Computed values

compound	method	remark	result
film of Cu(111) on CaIn<sub>2</sub>P<sub>2</sub>(0001)	r2SCAN+rVV10	this method failed a lab check: work of separation	work of separation 2.36 J/m^2
film of Ti<sub>3</sub>AlC(100) on TaC(100)	r2SCAN+rVV10	-	work of separation 2.97 J/m^2; shortest interatomic distance across the interface 1.45 angstrom; work function of Ti<sub>3</sub>AlC minus that of TaC 0.686 eV
film of TiSi<sub>2</sub>(001) [Fddd] on Co<sub>2</sub>FeAl(111)	r2SCAN+rVV10	-	work of separation 4.12 J/m^2; shortest interatomic distance across the interface 2.12 angstrom; work function of TiSi<sub>2</sub> minus that of Co<sub>2</sub>FeAl -0.229 eV
film of CaAg(010) on Ba<sub>2</sub>ZnAs<sub>2</sub>(010)	r2SCAN+rVV10	this method failed a lab check: work of separation	work of separation 0.581 J/m^2
film of AlTaO<sub>4</sub>(010) on Ca<sub>4</sub>As<sub>2</sub>O(001)	r2SCAN+rVV10	-	work of separation 1.81 J/m^2; shortest interatomic distance across the interface 2.35 angstrom; interface dipole 0.782 eV
P6/mmm CoSn(10-10) on P-421m BaSe3(100)	r2SCAN+rVV10	this method failed a lab check: work of separation	work of separation 1.66 J/m^2
film of MgO(100) on Na<sub>3</sub>OCl(100)	r2SCAN+rVV10	-	work of separation 0.501 J/m^2; shortest interatomic distance across the interface 2.14 angstrom; interface dipole 0.665 eV
film of NdTe(100) on InGaSb<sub>2</sub>(001) [zincblende (100)]	r2SCAN+rVV10	this method failed a lab check: work of separation	work of separation 1.20 J/m^2